DFT results

Formula & System & Method & Normal translational energy E_n of W at time 159.03 fs [eV] & Normal translational energy E_n of W at time 207.03 fs [eV] & Normal translational energy E_n of W at time 261.03 fs [eV] \\
\hline
bare W(110) & recoil ejection of W from the surface, kick along the outward normal to the W atom, which has 10 W-W bonds to the surface and is outermost, 0.85 nm² cell at 0 K, one trajectory after a recoil of 11.18 eV & r²SCAN molecular dynamics & 1.41 & 0.95 & 0.75 \\